Computed values

r²SCAN+D4 predicts that Ho(IO3)3 [R-3] (remark: 4f moments left out) has a magnetization M of 0.00 Bohr magnetons per atom.
r²SCAN gives ThRu2Si2 [I4/mmm] a hyperbolic bandwidth of 0.00 eV, a C* value in CIELAB colour space of 4, a CIE L* of 72, a colour coordinate a* of 0.00, a b* (yellowness/blueness) of 4 and a minimum ħω_p over polarizations of 3.58 eV.
optB86b-vdW predicts that Hg3BeF4 [I-4] has a ΔE_f of -1.81 eV per atom.
PBEsol, with HSE06's band energies gives TlSmSe2 [R-3m] (carriers: both) a μ_n from full matrix elements, maximum over axes of 25 cm² V⁻¹ s⁻¹, a basal-plane electron mobility (tetragonal, trigonal or hexagonal crystal) of 25 cm² V⁻¹ s⁻¹, an electron mobility along [001] (tetragonal) or [0001] (trigonal or hexagonal) of 15 cm² V⁻¹ s⁻¹, an electron weighted mobility μ_w (mobility × DOS mass^(3/2)) of 85 cm² V⁻¹ s⁻¹, a momentum relaxation time τ_m of electrons of 11 fs and an n-type Seebeck coefficient magnitude predicted by that model for 10¹⁸ carriers/cm³ of 590 μV K⁻¹.
HSE06+D3 predicts that tin disulfide [Pmmn] has an average volume per atom of 22.0 A^3/atom.
r²SCAN gives Tc2OsC [P-6m2] an average volume per atom of 12.0 A^3/atom.
HSE06 gives TlLaO2 [R-3m] a theoretical band gap of 2.82 eV.
r²SCAN predicts that Zr3V2Si3C [P63/mcm] has a maximum local magnetic moment of 1.10 Bohr magnetons, a saturation magnetization of 0.00 T, an absolute value of the spin polarization at E_F of 0.0 % and an E(lowest non-FM order) − E(FM) of -18 meV per magnetic atom.